First-principles data

transition-state theory on optB88-vdW//r²SCAN+rVV10 predicts that the reaction O-H* + SiHCl3 → O-SiCl3* + H2 on amorphous Al2O3 with 7.2 OH per nm² (1.11 nm² cell, gas at 10 Pa) (remark: r2SCAN+rVV10 missed its lab check on sticking probabilities; a higher saddle may lie on the way; includes a surface proton's move; one patch of a glass that a learned potential made; other bonds change too; the slab has a lower form) has a base-10 logarithm of the unimolecular rate constant from the adsorbed state in s⁻¹ at 250 °C of 6.5.
transition-state theory on rev-vdW-DF2//r²SCAN+rVV10 gives the reaction Ru(tmm)(CO)3 → Ru(tmm)(CO)2* + CO* (Ru(tmm)(CO)3 = tricarbonyl(trimethylenemethane)ruthenium) at a full inhibitor layer of imidazole (bound by imidazole → C3H3N2* + ½ H2; 4.4 per nm²) on bare Ru(0001) (1.57 nm² cell, gas at 10 Pa) (remark: not checked against measurements; a spectator ligand has slipped on or left its metal; the inhibitors move aside, over an unknown barrier; with estimated vibrations) a base-10 logarithm of the unimolecular rate constant from the adsorbed state in s⁻¹ at 250 °C of -11.2.
transition-state theory on optB88-vdW//r²SCAN+rVV10 gives the reaction [C4H7O]* + Ru(tmm)(CO)3 → [C4H7O]Ru(tmm)(CO)2* + CO (Ru(tmm)(CO)3 = tricarbonyl(trimethylenemethane)ruthenium) at a full inhibitor layer of butanal (bound by butanal → C4H7O* + ½ H2; 5.9 per nm²), less one molecule per cell, on bare Mo(110) (1.54 nm² cell, gas at 10 Pa) (remark: not checked against measurements; from a constrained structure, not a true saddle; with estimated vibrations) a base-10 logarithm of the unimolecular rate constant from the adsorbed state in s⁻¹ at 250 °C of -13.3.
transition-state theory on rev-vdW-DF2//r²SCAN+rVV10 gives the reaction [C4H9S]* + Ru(tmm)(CO)3 → [C4H9S]Ru(tmm)(CO)2* + CO (Ru(tmm)(CO)3 = tricarbonyl(trimethylenemethane)ruthenium) at a full inhibitor layer of diethyl sulfide (bound by Et2S → C4H9S* + ½ H2; 2.7 per nm²) on bare Cu(111) (1.48 nm² cell, gas at 10 Pa) (remark: not checked against measurements; an unconfirmed saddle; with estimated vibrations) a base-10 logarithm of the unimolecular rate constant from the adsorbed state in s⁻¹ at 250 °C of -2.9 and a log10 of the reaction probability at 250 °C of -18.5.
transition-state theory on optB88-vdW//r²SCAN+rVV10 predicts that the reaction [C4H9S]* + SiH3(NSi2H6) → NSi2H6* + [C4H9S]SiH3 at a full inhibitor layer of butanethiol (bound by BuSH → C4H9S* + ½ H2; 5.6 per nm²), less one molecule per cell, on clean TiN(100) surface (lateral cell area 1.78 nm², under 10 Pa of gas) (remark: not checked against measurements; a higher saddle may lie on the way; an unconfirmed saddle; its electronic state is in doubt; other bonds change too; the reference layer relaxed to a lower form; with estimated vibrations) has a base-10 logarithm of the unimolecular rate constant from the adsorbed state in s⁻¹ at 250 °C of -11.7.
transition-state theory on rev-vdW-DF2//r²SCAN+rVV10 gives the reaction MoCl5 → MoCl4* + Cl* at a full inhibitor layer of imidazole (bound by imidazole → C3H3N2* + ½ H2; 6.1 per nm²) on bare W(110) (1.48 nm² cell, gas at 10 Pa) (remark: not checked against measurements; each molecule is taken to wait as the bound ion; the adsorbed precursor is ionized, so this holds only at about one per cell; the inhibitors move aside, over an unknown barrier; with estimated vibrations) a base-10 logarithm of the unimolecular rate constant from the adsorbed state in s⁻¹ at 400 °C of -0.9.
transition-state theory on rev-vdW-DF2//r²SCAN+rVV10 gives the reaction Ru(PhEt)(Et-chd·H)* + H2 → RuH(PhEt)(Et-chd·H)* + H* (with that H on an atom that held the fragment) on amorphous HfO2 with 6.7 OH per nm², carrying the product of O-H* + Ru(PhEt)(Et-chd) → O-Ru(PhEt)(Et-chd·H)* (1.19 nm² cell, gas at 10 Pa) (remark: not checked against measurements; a lower path may exist; one patch of a glass that a learned potential made; the precursor's own reaction is doubtful; with estimated vibrations) a base-10 logarithm of the unimolecular rate constant from the adsorbed state in s⁻¹ at 250 °C of -0.2.
transition-state theory on HSE06-D3(BJ)//r²SCAN+rVV10 predicts that the reaction [C4H12NSi]* + RuCpEt(CO)2 → [C4H12NSi]Ru(C5H5)Et(CO)* + CO (RuCpEt(CO)2 = dicarbonyl(cyclopentadienyl)(ethyl)ruthenium) at a full inhibitor layer of bis(dimethylamino)dimethylsilane (bound by SiMe2(NMe2)2 + H* → SiC4H12N* + C2H7N; 2.1 per nm²), less one molecule per cell, on amorphous SiO2 with 4.1 OH per nm² (1.45 nm² cell, gas at 10 Pa) (remark: not checked against measurements; an unconfirmed saddle; one patch of a glass that a learned potential made; the reference layer relaxed to a lower form; the slab has a lower form; with estimated vibrations) has a base-10 logarithm of the unimolecular rate constant from the adsorbed state in s⁻¹ at 250 °C of -12.2.
transition-state theory on rev-vdW-DF2//r²SCAN+rVV10 predicts that the reaction Ge-H* + MoOCl4 → Ge-(MoOCl4·H)* on Si0.5Ge0.5(100) surface in which each Si–Ge dimer has OH on Si and H on Ge, with the OH alternating between the two sides of the row (lateral cell area 1.22 nm², under 10 Pa of gas) (remark: this method missed its lab check on sticking probabilities; an electron probably moves on adsorption; one random arrangement of the alloy; with estimated vibrations) has a base-10 logarithm of the unimolecular rate constant from the adsorbed state in s⁻¹ at 250 °C of 1.2.
transition-state theory on HSE06-D3(BJ)//r²SCAN+rVV10 gives the reaction [C4H9S]* + Ru(EtCp)2 → EtCp* + [C4H9S]Ru(EtCp) (Ru(EtCp)2 = bis(ethylcyclopentadienyl)ruthenium) at a full inhibitor layer of butanethiol (bound by BuSH + NH2* → C4H9S* + NH3; 3.4 per nm²), less one molecule per cell, on NH2/H-terminated Si(100)-(2×1) (one of each per dimer, all NH2 on the same side of the dimer row) (lateral cell area 1.18 nm², under 10 Pa of gas) (remark: not checked against measurements; a higher saddle may lie on the way; crowded by its periodic images; from a constrained structure, not a true saddle; with estimated vibrations) a base-10 logarithm of the unimolecular rate constant from the adsorbed state in s⁻¹ at 250 °C of -27.6.
transition-state theory on optB88-vdW//r²SCAN+rVV10 gives the reaction N-H* + Ru(EtCp)2 → N-Ru(EtCp)* + EtCpH (Ru(EtCp)2 = bis(ethylcyclopentadienyl)ruthenium) at a full inhibitor layer of octylphosphonic acid (bound by OctPO3H2 + NH2* → PC8H18O3* + NH3; 4.3 per nm²), less one molecule per cell, on amorphous Si3N4 with 4.3×10¹⁴ cm⁻² NH2 and 4.3×10¹⁴ cm⁻² NH (lateral cell area 1.16 nm², under 10 Pa of gas) (remark: not checked against measurements; from a constrained structure, not a true saddle; its edge-sharing tetrahedra may be unusually reactive; one patch of a glass that a learned potential made; the reference layer relaxed to a lower form; the slab has a lower form; with estimated vibrations) a base-10 logarithm of the unimolecular rate constant from the adsorbed state in s⁻¹ at 250 °C of -52.1.
transition-state theory on HSE06-D3(BJ)//r²SCAN+rVV10 predicts that the reaction MoO2(acac)* + H2 → MoHO(OH)(acac)* on Cu2O(100) with 5.6 bridging OH per nm² (a model of copper's native oxide), carrying the product of O-H* + MoO2(acac)2 → O-MoO2(acac)* + Hacac (1.43 nm² cell, gas at 10 Pa) (remark: not checked against measurements; the precursor's own reaction is doubtful; with estimated vibrations) has a base-10 logarithm of the unimolecular rate constant from the adsorbed state in s⁻¹ at 250 °C of -2.7.
transition-state theory on HSE06-D3(BJ)//r²SCAN+rVV10 gives the reaction [C6H5N]H* + Zr(NMe2)4 → [C6H5N]Zr(NMe2)3* + HNMe2 (Zr(NMe2)4 = tetrakis(dimethylamido)zirconium) at a full inhibitor layer of aniline (bound by aniline + OH* → C6H6N* + H2O; 2.3 per nm²), less one molecule per cell, on hydroxylated monoclinic ZrO2(-111), with 4.5 bridging OH per nm² (1.33 nm² cell, gas at 10 Pa) (remark: not checked against measurements; with estimated vibrations) a base-10 logarithm of the unimolecular rate constant from the adsorbed state in s⁻¹ at 250 °C of 1.2.
transition-state theory on HSE06-D3(BJ)//r²SCAN+rVV10 predicts that the reaction O-H* + Mo(PhEt)2 → O-Mo(PhEt)(PhEt·H)* (Mo(PhEt)2 = bis(ethylbenzene)molybdenum) on amorphous MoO3 with 4.1 OH/nm² (model of the native oxide on Mo) (lateral cell area 1.46 nm², under 10 Pa of gas) (remark: r2SCAN+rVV10 missed its lab check on sticking probabilities; a higher saddle may lie on the way; a lower path may exist; one patch of a glass that a learned potential made; other bonds change too; with estimated vibrations) has a base-10 logarithm of the unimolecular rate constant from the adsorbed state in s⁻¹ at 250 °C of -2.6.
transition-state theory on rev-vdW-DF2//r²SCAN+rVV10 predicts that the reaction HfCl4 → HfCl3* + Cl* at a full inhibitor layer of 3-hexyne (bound by hexyne + H* → C6H11*; 2.8 per nm²), less one molecule per cell, on (0001) surface of wurtzite CoO bearing 5.7 bridging OH groups per square nanometre, representing cobalt native oxide (lateral cell area 1.40 nm², under 10 Pa of gas) (remark: not checked against measurements; this method nearly closes the oxide's gap; with estimated vibrations) has a base-10 logarithm of the unimolecular rate constant from the adsorbed state in s⁻¹ at 250 °C of 11.6.